Simulation summary

Task: estimate the r²SCAN+rVV10 result for Ru(10$\bar{1}$1)/GaTe monolayer.
Answer: ideal work of separation (unrelaxed) 1.40 J/m2, interlayer spacing at the contact 2.30 angstrom, WF of the contact 5.09 eV and change in vacuum level upon adsorption of the 2D material -0.814 eV

Task: estimate the r²SCAN+rVV10 with HSE06 band edges result for SrGeO$_3$(10$\bar{1}$) covered by BaF$_2$(111).
Answer: valence band offset ΔE$_v$ (positive if lower in the substrate) -2.18 eV and conduction band offset ΔE$_c$ (positive if lower in the substrate) 1.39 eV

Task: estimate the r²SCAN+rVV10 result for Pm-3n W(100) on Pm-3n Nb3Pt(100).
Answer: ideal work of separation 6.74 J/m2, d$_{min}$ (film–substrate) 2.52 angstrom and CPD 1.11 eV

Task: estimate the r²SCAN+rVV10 result for the Mo(100)/TaB$_2$(10$\bar{1}$2) interface, lattice match 2.
Answer: ideal work of separation 5.77 J/m2, d$_{min}$ (film–substrate) 2.34 angstrom and CPD -0.242 eV

Q: What does r²SCAN+rVV10 with HSE06 band edges give for the Ti(0001)/K$_2$Te(111) interface (remark: this method failed a lab check: a barrier's change between two metals on one substrate)?
A: The n-SBH is -0.131 eV and the p-SBH is 2.91 eV.

Task: estimate the r²SCAN+rVV10 with HSE06 band edges result for rhombohedral Ga$_2$O$_3$(0001) covered by AlTaO$_4$(010).
Answer: valence band offset ΔE$_v$ (positive if lower in the substrate) 0.366 eV and conduction band offset ΔE$_c$ (positive if lower in the substrate) 0.714 eV

Q: What does DFT (r2SCAN) give for CrB-type AlHf?
A: The elastic shear modulus is 81 GPa and the E-modulus is 201 GPa.

Task: estimate the r²SCAN+rVV10 with HSE06 band edges result for Mg$_2$Ge(111) covered by ZnSe(110).
Answer: valence band offset ΔE$_v$ (positive if lower in the substrate) -1.27 eV and conduction band offset ΔE$_c$ (positive if lower in the substrate) 0.653 eV

Task: estimate the r²SCAN+rVV10 result for Fm-3m LiF(100) on Fm-3m Li2S(111).
Answer: ideal work of separation 0.354 J/m2, d$_{min}$ (film–substrate) 1.92 angstrom and interface dipole potential -0.482 eV

Q: What does r²SCAN+rVV10 give for the PtCoO$_2$(0001)/SrTe(100) interface?
A: The d$_{min}$ (film–substrate) is 2.59 angstrom and the interface dipole potential is 2.48 eV.

Q: What does r²SCAN+rVV10 give for R-3c NdAlO3(10-14) on R-3c LaAlO3(11-20)?
A: The ideal work of separation is 3.65 J/m2, the d$_{min}$ (film–substrate) is 1.89 angstrom and the interface dipole potential is 0.429 eV.

Task: estimate the DFT (r2SCAN) result for ZnOs$_3$Hf$_4$ (P4/mmm, #123).
Answer: mass density 16.29 g cm⁻³, cohesive energy E$_c$ 7.06 eV atom⁻¹ and density of states at the Fermi level 0.159 per eV per atom

Task: estimate the r²SCAN+rVV10 with HSE06 band edges result for F-43m CdS(100) on Pm-3m Mg3NF3(100).
Answer: valence band offset ΔE$_v$ (positive if lower in the substrate) 0.579 eV and conduction band offset ΔE$_c$ (positive if lower in the substrate) -2.79 eV

Task: estimate the HSE06 with spin–orbit coupling result for the ZnMgSe (Zn content 93.75%)–InAlP (In content 12.5%) heterointerface on GaAs(110) (remark: this method failed a lab check: barrier for electrons).
Answer: conduction band offset ΔE$_c$ (positive if lower in the first layer) -0.0354 eV

Task: estimate the r²SCAN+rVV10 result for the Ti$_5$Al$_2$C$_3$(0001)/A15 W(100) interface.
Answer: ideal work of separation 5.28 J/m2, d$_{min}$ (film–substrate) 2.74 angstrom and CPD -0.268 eV

Q: What does r²SCAN+rVV10 give for the LiCl(100)/K$_2$S$_3$(010) interface?
A: The ideal work of separation is 0.400 J/m2, the d$_{min}$ (film–substrate) is 2.50 angstrom and the interface dipole potential is 1.09 eV.

Q: What does r²SCAN+rVV10 give for the Ag(100)/SnO$_2$(110) interface (remark: this method failed a lab check: work of separation)?
A: The ideal work of separation is 1.30 J/m2.

Task: estimate the r²SCAN+rVV10 result for the TiN(100)/NbSe$_2$(0001) interface.
Answer: ideal work of separation 1.48 J/m2, d$_{min}$ (film–substrate) 2.68 angstrom and CPD -2.93 eV

Q: What does r²SCAN+rVV10 give for Au(111)/V$_2$C(110)?
A: The ideal work of separation is 3.08 J/m2, the metal–substrate work of adhesion W$_a$ (not exceeding 2σ_metal) is 2.45 J/m2, the equilibrium contact angle is 0 deg and the metal–substrate distance is 1.80 angstrom.

Task: estimate the r²SCAN+rVV10 with HSE06 band edges result for GaP(110) covered by CdF$_2$(110).
Answer: valence band offset ΔE$_v$ (positive if lower in the substrate) -4.17 eV and conduction band offset ΔE$_c$ (positive if lower in the substrate) -1.16 eV

Task: estimate the r²SCAN+rVV10 with HSE06 band edges result for Ba$_3$As$_2$O$_8$(0001) covered by MoSe$_2$(0001).
Answer: valence band offset ΔE$_v$ (positive if lower in the substrate) 0.701 eV and conduction band offset ΔE$_c$ (positive if lower in the substrate) -4.17 eV

Q: What does r²SCAN+rVV10 give for Im-3m W(110) on I41/amd TaBO4(110)?
A: The d$_{min}$ (film–substrate) is 2.00 angstrom and the interface dipole potential is -0.170 eV.

Q: What does r²SCAN+rVV10 give for the Ir(100)/BaSnO$_3$(100) interface (remark: this method failed a lab check: work of separation)?
A: The ideal work of separation is 2.16 J/m2.

Q: What does r²SCAN+rVV10 with HSE06 band edges give for W(110)/BeO(11$\bar{2}$0)?
A: The n-SBH is 5.01 eV.

Task: estimate the r²SCAN+rVV10 result for Ru(0001)/CaWO$_4$(001) (remark: this method failed a lab check: a work of adhesion's change between two substrates).
Answer: ideal work of separation 0.960 J/m2, metal–substrate work of adhesion W$_a$ (not exceeding 2σ_metal) 0.956 J/m2 and equilibrium contact angle 135 deg

Task: estimate the r²SCAN+rVV10 with HSE06 band edges result for Sr$_4$P$_2$O(101) covered by GaO$_2$H(100).
Answer: valence band offset ΔE$_v$ (positive if lower in the substrate) -4.72 eV and conduction band offset ΔE$_c$ (positive if lower in the substrate) -1.10 eV

Task: estimate the r²SCAN with HSE06 band edges result for InGaP$_2$(110) contacted by Pt (remark: this method failed a lab check: a barrier's change between two contacts on one III–V crystal; this method failed a lab check: a barrier's change between two nitrides or other such compounds on Si or Ge).
Answer: n-SBH 0.992 eV and p-SBH 0.742 eV

Task: estimate the r²SCAN+rVV10 with HSE06 band edges result for Mg$_2$Sn(110) covered by SrCl$_2$(110), lattice match 2.
Answer: valence band offset ΔE$_v$ (positive if lower in the substrate) -5.96 eV and conduction band offset ΔE$_c$ (positive if lower in the substrate) 0.650 eV

Task: estimate the DFT (r2SCAN) result for MoWB (Fmmm, #69).
Answer: E$_f$ -0.30 eV atom⁻¹

Task: estimate the r²SCAN+rVV10 with HSE06 band edges result for P63/mmc Co(0001) on Fd-3m C(111) (remark: this method failed a lab check: a barrier's change between two metals on one substrate).
Answer: n-SBH 4.51 eV and p-SBH 0.794 eV

Task: estimate the DFT (r2SCAN) result for V2B (I4/mcm).
Answer: computed bandgap 0.00 eV

Q: What does r²SCAN+rVV10 give for bilayer InOCl?
A: The W$_{sep}$ is 0.205 J/m2, the interlayer shear stiffness is 17.9 GPa/nm and the van der Waals gap (nucleus to nucleus) is 2.49 angstrom.